Simulation summary

orthorhombic Al3 Ni1 (Pnma, orthorhombic), carbon displaced off-center from the aluminum lattice site, the 8d Al site; RPBE + defect scattering theory (remark: not checked against measurements; another form has nearly the same energy); isotropic average of the dilute-limit defect resistivity per at.% 32.1 μΩ cm per at.%
orthorhombic titanium disilicide (Cmcm, orthorhombic), nitrogen at an interstitial site paired with a silicon monovacancy, vacancy on the 4c Si site whose nearest neighbor is Si at 2.38 Å; LAK + defect scattering theory (remark: not checked against measurements); isotropic average of the dilute-limit defect resistivity per at.% 42.9 μΩ cm per at.%
Cu2Al3 (P-3m1), rearranged defect that replaces one Cu with Cl; PBEsol + defect scattering theory (remark: not checked against measurements; less reliable, as a host atom has left its site); isotropic average of the dilute-limit defect resistivity per at.% 31.3 μΩ cm per at.%
tetragonal Al4 Ca1 (I4/mmm, tetragonal), oxygen at an interstitial site paired with an aluminum monovacancy, vacancy on the 4d Al site; LAK + defect scattering theory (remark: not checked against measurements); isotropic average of the dilute-limit defect resistivity per at.% 38.0 μΩ cm per at.%
IrAl (Pm-3m), interstitial O next to a vacancy of Al; r2SCAN + defect scattering theory (remark: not checked against measurements; only metastable, as the same atoms are lower as a pair); dilute-limit defect resistivity per at.% 41.1 μΩ cm per at.%
cubic Al2 Sc1 (Fd$\bar{3}$m, cubic), nitrogen at an interstitial site paired with an aluminum monovacancy; PBEsol + defect scattering theory (remark: not checked against measurements); dilute-limit defect resistivity per at.% 39.2 μΩ cm per at.%
monoclinic Al8 Mo3 (C2/m, monoclinic), added Mo atom, having taken the site of one Al, which it pushed off, cell with β = 101°; r2SCAN + defect scattering theory (remark: not checked against measurements; only the initial slope, as a whole at.% may add far less; may not be converged with the cell's size; less reliable, as a host atom has left its site); isotropic average of the dilute-limit defect resistivity per at.% 10700 μΩ cm per at.%; specific residual resistivity along the a axis (dilute limit) 7820 μΩ cm per at.%; b-axis residual resistivity per atomic percent in the dilute limit 14900 μΩ cm per at.%; Δρ$_{0}$,c per at.% in the dilute limit 9520 μΩ cm per at.%
ZrSi (Cmcm), interstitial N next to a vacancy of Zr; r2SCAN + defect scattering theory (remark: not checked against measurements); isotropic average of the dilute-limit defect resistivity per at.% 76.0 μΩ cm per at.%; specific residual resistivity along the a axis (dilute limit) 90.6 μΩ cm per at.%; b-axis residual resistivity per atomic percent in the dilute limit 82.3 μΩ cm per at.%; Δρ$_{0}$,c per at.% in the dilute limit 55.1 μΩ cm per at.%
cubic lithium aluminide (Fd$\bar{3}$m, cubic), nitrogen at an interstitial site paired with a lithium monovacancy; RPBE + defect scattering theory (remark: not checked against measurements; only metastable, as the same atoms are lower as a pair); dilute-limit defect resistivity per at.% 127 μΩ cm per at.%
tetragonal Al3 Os2 (I4/mmm, tetragonal), nitrogen at an interstitial site paired with an aluminum monovacancy, vacancy on the 2a Al site; LAK + defect scattering theory (remark: not checked against measurements; spin-orbit coupling would change it; only metastable, as the same atoms are lower as a pair); isotropic average of the dilute-limit defect resistivity per at.% 84.0 μΩ cm per at.%
Al3Ta (I4/mmm), added Ta atom, having taken the site of one Al, which it pushed off, D022 structure; PBEsol + defect scattering theory (remark: not checked against measurements; only the initial slope, as a whole at.% may add far less; may not be converged with the cell's size; a host atom left its site as it relaxed; spin-orbit coupling would change it); isotropic average of the dilute-limit defect resistivity per at.% 171 μΩ cm per at.%
orthorhombic lutetium monosilicide (Cmcm, orthorhombic), oxygen at an interstitial site paired with a lutetium monovacancy; PBEsol + defect scattering theory (remark: not checked against measurements; probably only metastable against splitting into two defects); isotropic average of the dilute-limit defect resistivity per at.% 66.3 μΩ cm per at.%
Al3Lu (Pm-3m), interstitial O next to a vacancy of Al, in a hole beside the vacant site; RPBE + defect scattering theory (remark: not checked against measurements; another form may be the real one); dilute-limit defect resistivity per at.% 18.4 μΩ cm per at.%
monoclinic Al1 Au1 (P2$_{1}$/m, monoclinic), N at a vacancy of Au near Au on Al's site, replacing one 2e Al atom whose nearest neighbor is Au at 2.61 Å, cell with β = 92°; r2SCAN + defect scattering theory (remark: not checked against measurements; less reliable, as a host atom has left its site; may depend on the cell's size); isotropic average of the dilute-limit defect resistivity per at.% 37.3 μΩ cm per at.%; specific residual resistivity along the a axis (dilute limit) 53.9 μΩ cm per at.%; b-axis residual resistivity per atomic percent in the dilute limit 35.6 μΩ cm per at.%; Δρ$_{0}$,c per at.% in the dilute limit 22.4 μΩ cm per at.%
tetragonal diplatinum silicide (I4/mmm, tetragonal), oxygen at an interstitial site paired with a silicon monovacancy, in a hole beside the vacant site; LAK + defect scattering theory (remark: not checked against measurements); isotropic average of the dilute-limit defect resistivity per at.% 24.6 μΩ cm per at.%
cubic scandium trialuminide (Pm$\bar{3}$m, cubic), added Sc atom, having taken the site of one Al, which it pushed off; LAK + defect scattering theory (remark: not checked against measurements; less reliable, as a host atom has left its site); dilute-limit defect resistivity per at.% 26.9 μΩ cm per at.%
orthorhombic Al3 Ni5 (Cmmm, orthorhombic), nitrogen at an interstitial site paired with a nickel monovacancy, vacancy on the 4e Ni site, with the a axis shorter than b; RPBE + defect scattering theory (remark: not checked against measurements); isotropic average of the dilute-limit defect resistivity per at.% 37.7 μΩ cm per at.%
tetragonal vanadium trialuminide (I4/mmm, tetragonal), carbon at an interstitial site paired with an aluminum monovacancy, vacancy on the 4d Al site, D022 structure; PBEsol + defect scattering theory (remark: not checked against measurements; only the initial slope, as a whole at.% may add far less); isotropic average of the dilute-limit defect resistivity per at.% 84.2 μΩ cm per at.%
cubic platinum dialuminide (Fm$\bar{3}$m, cubic), N at a vacancy of Pt near Pt on Al's site; RPBE + defect scattering theory (remark: not checked against measurements); dilute-limit defect resistivity per at.% 17.9 μΩ cm per at.%
cubic ruthenium aluminide (Pm$\bar{3}$m, cubic), S on Al's site near Al on Ru's site; PBEsol + defect scattering theory (remark: not checked against measurements); dilute-limit defect resistivity per at.% 10.8 μΩ cm per at.%